r2SCAN on r2SCAN+rVV10 geometries predicts that an N atom (in C6H14NSi; bonded to 2 C and Si) of reacted SiH3(NiPr2) (split into C6H14NSi (on N and Si), H (on Si) and 2 × H (on N)) on clean β-Si3N4(0001) surface (coverage = 0.67/nm2) (remark: the surface is metastable, as it has a lower form; other products may be lower) has a ground-state QTAIM charge of N of -1.54 e, a final-state Bader charge of N, including the core-hole charge of -1.33 e and a gain in QTAIM electron population of the adsorbate due to the core hole (exaggerates the charge transfer) of 0.19.